alpha-quartz SiO2 (space group P3221), S on O's site next to a vacancy of O, charge -1, spin 1/2, about C1 symmetry by HSE06 hybrid DFT (remark: a lower, rearranged state exists) => net spin on all the O atoms 0.30 electrons, net spin on all the S atoms 0.03 electrons, net spin on all the Si atoms 0.67 electrons